Calculations on the reaction HF(g) → HF(surface, split or whole) on AlN(10-10), with one OH on each top Al and one H on each top N, after adsorbing 4.3 HF per nm² (0.93 nm² surface cell) with RPBE//r²SCAN+rVV10 (remark: not checked against measurements; a rebuilt layer, which a real surface needn't reach; the starting surface has a lower form) yield an average ΔE of reaction over the coverage range from zero to the present coverage of -1.89 eV and an average reaction energy from 2.2 per nm² to this coverage of -2.07 eV.
With rev-vdW-DF2//r²SCAN+rVV10, we obtain for the reaction HF(g) → HF(surface, split or whole) on Si(110):H with one H on every top-layer Si atom, after uptake of 1.6 HF per nm² (1.25 nm² surface cell) (remark: r2SCAN+rVV10 missed its lab check on metals; a rebuilt layer, which a real surface needn't reach) an average ΔE of reaction over the coverage range from zero to the present coverage of -0.90 eV and an average reaction energy from 0.8 per nm² to this coverage of -1.13 eV.
Calculations on the reaction HCl(g) → HCl(surface, split or whole) on initially bare β-Si3N4(10-10), after adsorbing 2.3 HCl per nm² (1.32 nm² cell) with r²SCAN+rVV10 (remark: not checked against measurements; a rebuilt layer, which a real surface needn't reach) yield an average ΔE of reaction over the coverage range from zero to the present coverage of -4.41 eV and an average reaction energy from 1.5 per nm² to this coverage of -4.48 eV.
Calculations on the reaction HCl(g) → HCl(surface, split or whole) on initially bare bixbyite In2O3(111), after adsorbing 1.7 HCl per nm² (1.78 nm² cell) with (RPA+rSE)@PBEsol//r²SCAN+rVV10 (remark: not checked against measurements) yield an average ΔE of reaction over the coverage range from zero to the present coverage of -2.36 eV.
Calculations on the reaction HCl(g) → HCl(surface, split or whole) on OH-covered amorphous HfO2 (6.7 nm⁻²) at a HCl coverage of 0.8 nm⁻² (1.20 nm² surface cell) with rev-vdW-DF2//r²SCAN+rVV10 (remark: not checked against measurements; a rebuilt layer, which a real surface needn't reach; one patch of a glass that a learned potential made) yield an average ΔE of reaction over the coverage range from zero to the present coverage of -1.58 eV.
Calculations on the reaction 1/2 H2(g) → H(surface) on H-covered Pd(111) at a coverage of 15.3 H atoms/nm², starting from the clean surface (0.79 nm² surface cell) with r²SCAN+rVV10 (remark: this method missed its lab check; its electronic state is in doubt; r2SCAN+rVV10's magnetism here may be an artefact) yield an average ΔE of reaction over the coverage range from zero to the present coverage of -0.57 eV and an average reaction energy from 11.5 per nm² to this coverage of -0.50 eV.
Calculations on the reaction HCl(g) → HCl(surface, split or whole) on HCl/TiO2(110) (rutile, 1.7 molecules nm⁻² adsorbed on the clean surface) (1.15 nm² surface cell) with rev-vdW-DF2//r²SCAN+rVV10 (remark: not checked against measurements; sensitive to the slab's thickness) yield an average ΔE of reaction over the coverage range from zero to the present coverage of -1.28 eV and an average reaction energy from 0.9 per nm² to this coverage of -1.24 eV.
Calculations on the reaction 1/2 Cl2(g) → Cl(surface) on monolayer MoS2, after adsorbing 8.6 Cl per nm² (1.40 nm² cell) with rev-vdW-DF2//r²SCAN+rVV10 (remark: not checked against measurements; a rebuilt layer, which a real surface needn't reach) yield an average ΔE of reaction over the coverage range from zero to the present coverage of 0.08 eV and an average reaction energy from 2.9 per nm² to this coverage of -0.14 eV.
With RPBE//r²SCAN+rVV10, we obtain for the reaction Cl(g) → Cl(surface) on initially bare TiN(100), after adsorbing 11.2 Cl per nm² (0.71 nm² cell) (remark: not checked against measurements; a rebuilt layer, which a real surface needn't reach) an average ΔE of reaction over the coverage range from zero to the present coverage of -2.67 eV.
Calculations on the reaction 1/2 S2(g) → S(surface) on S-covered Mo(110) at a coverage of 3.6 S atoms/nm², starting from the clean surface (0.84 nm² surface cell) with RPBE//r²SCAN+rVV10 (remark: r2SCAN+rVV10 missed its lab check) yield an average ΔE of reaction over the coverage range from zero to the present coverage of -3.41 eV and an average reaction energy from 1.2 per nm² to this coverage of -3.47 eV.
Calculations on the reaction OH(surface) + 1/2 Br2(g) → Br(surface) + 1/2 O2(g) + 1/2 H2(g) on hydroxylated wurtzite ZnO(0001), with 5.6 bridging OH per nm², after replacing 1.8 OH per nm² by Br (1.08 nm² cell) with HSE06//r²SCAN+rVV10 (remark: not checked against measurements; a rebuilt layer, which a real surface needn't reach; the polar slab has an unscreened field) yield an average ΔE of reaction over the coverage range from zero to the present coverage of 0.67 eV.
With RPBE//r²SCAN+rVV10, we obtain for the reaction NH3(g) → N(surface) + 3/2 H2(g) on N-covered Al(110) at a coverage of 4.4 N atoms/nm², starting from the clean surface (0.90 nm² surface cell) (remark: r2SCAN+rVV10 missed its lab check; a rebuilt layer, which a real surface needn't reach) an average ΔE of reaction over the coverage range from zero to the present coverage of -0.24 eV.
With RPBE//r²SCAN+rVV10, we obtain for the reaction 1/2 H2(g) → H(surface) on H-covered Ru(0001) at a coverage of 4.0 H atoms/nm², starting from the clean surface (0.76 nm² surface cell) (remark: r2SCAN+rVV10 missed its lab check) an average ΔE of reaction over the coverage range from zero to the present coverage of -0.46 eV and an average reaction energy from 1.3 per nm² to this coverage of -0.48 eV.
Calculations on the reaction HCl(g) → HCl(surface, split or whole) on initially bare α-Al2O3(0001), after adsorbing 15.3 HCl per nm² (1.37 nm² cell) with RPBE//r²SCAN+rVV10 (remark: not checked against measurements; a rebuilt layer, which a real surface needn't reach) yield an average ΔE of reaction over the coverage range from zero to the present coverage of -0.30 eV and an average reaction energy from 10.2 per nm² to this coverage of 0.67 eV.
Calculations on the reaction OH(surface) + HF(g) → F(surface) + H2O(g) on a-InGaZnO4 with surface OH (rearranged structure) after OH → F exchange at 5.2 sites/nm² (1.16 nm² surface cell) with r²SCAN+rVV10 (remark: not checked against measurements; one patch of a glass that a learned potential made) yield an average ΔE of reaction over the coverage range from zero to the present coverage of -0.19 eV and an average reaction energy from 3.4 per nm² to this coverage of -0.10 eV.
Calculations on the reaction OH(surface) + 1/2 Cl2(g) → Cl(surface) + 1/2 O2(g) + 1/2 H2(g) on GaN(0001) with 75% of the surface Ga atoms terminated by OH and 25% by H2O, after replacement of 1.0 OH/nm² with Cl (1.05 nm² surface cell) with RPBE//r²SCAN+rVV10 (remark: not checked against measurements; the polar slab has an unscreened field; the starting surface has a lower form) yield an average ΔE of reaction over the coverage range from zero to the present coverage of 0.98 eV.